| formula | space group | case | functional | remark | highest zone-center phonon frequency [cm-1] |
|---|---|---|---|---|---|
| AlAs6Ga5 | R3, no. 146 | - | PET-MAD-S 1.6 (machine-learned potential) | without LO-TO splitting | 349 |
| Ba3HfO9Sn2 | P4/mmm, no. 123 | - | MACE-MPA-0 (machine-learned potential) | without LO-TO splitting | 667 |
| SrGeO3 | R32 | at 10 GPa | MACE-MPA-0 (machine-learned potential) | without LO-TO splitting | 764 |
| CSi9 | Cm, no. 8 | - | GFN1-xTB (tight binding) | without LO-TO splitting | 576 |
| Ag2CuPb | Pmn2_1, no. 31 | - | PET-OMAD-S (machine-learned potential) | without LO-TO splitting | 170 |
| ordered Ga0.25Al0.75P0.5As0.5 | Pm, no. 6 | under biaxial strain of +2% in the (001) plane, other dimensions fixed | GGA-PBE | without LO-TO splitting | 404 |
| CuIr | P4/mmm, no. 123 | - | DFT-LDA | without LO-TO splitting | 274 |
| Sb2SeTe2 | - | sheet | PET-OMAD-S (machine-learned potential) | without LO-TO splitting | 190 |
| ordered Cd0.5Hg0.5S0.5Se0.5 | P3m1, no. 156 | uniaxial [11-20] strain of +1.5% | GGA-PBE | without LO-TO splitting | 231 |
| CGa2S | R3m, no. 160 | uniaxial [0001] strain of -1% | GGA-PBE | without LO-TO splitting | 605 |
| γ-stannous fluoride | - | under biaxial strain of +2% in the (001) plane, other dimensions fixed | GGA-PBEsol | without LO-TO splitting | 414 |
| In2Ga2P3Sb | Cm | - | PET-OMat-S (machine-learned potential) | without LO-TO splitting | 331 |
| LiO3Cl | P21/m | - | GGA-PBEsol | without LO-TO splitting | 971 |
| thallium bismuth sulfide (TlBiS2) | R-3m, no. 166 | (0001)-plane biaxial strain: +0.75% | PET-OMat-S (machine-learned potential) | without LO-TO splitting | 233 |
| SbSe2Te2Ti | Pm, no. 6 | - | MACE-MPA-0 (machine-learned potential) | without LO-TO splitting | 236 |
| magnesium germanium nitride (MgGeN2) | P3m1, no. 156 | uniaxial [0001] strain of +3% | MACE-MPA-0 (machine-learned potential) | without LO-TO splitting | 764 |
| B2 nickel monoaluminide | Pm-3m, no. 221 | (001)-plane biaxial strain: +1% | GGA-PBEsol | without LO-TO splitting | 301 |
| fluorite-type cobalt disilicide | - | - | SevenNet-l3i5 (machine-learned potential) | without LO-TO splitting | 300 |
| tungsten disulfide (WS2) | - | two-dimensional structure | GGA-PBEsol | without LO-TO splitting | 438 |
| ordered Mg0.5Cd0.5 | Fd-3m, no. 227 | lattice fixed to that of LiCd | GGA-PBEsol | without LO-TO splitting | 277 |
| HfO8Ti2W | Cmm2, no. 35 | - | PET-OMat-S (machine-learned potential) | without LO-TO splitting | 749 |
| GeMgO2 | P4mm, no. 99 | - | vdW-DF-cx | without LO-TO splitting | 621 |
| PtS2 | - | sheet | GFN1-xTB (tight binding) | without LO-TO splitting | 325 |
| sodium bismuth titanate (NaBiTi2O6) | R3, no. 146 | - | r2SCAN meta-GGA | without LO-TO splitting | 817 |